Calculated properties

| Crystal | Space group | Case | Method | Result |
|---|---|---|---|---|
| rhodonite (MnSiO3) | P-1 | at 300 K | r2SCAN+U | percentage ratio of third-order to harmonic forces under classical thermal sampling 14; 100 × τ_4ph⁻¹/τ_total⁻¹ for heat-carrying modes 11; 100 × κC/(κP + κC) 36 |
| alpha-NbO2 | - | - | r²SCAN | average frequency weighted by the Nb partial VDOS 237 cm^-1; average frequency weighted by the O partial VDOS 423 cm^-1 |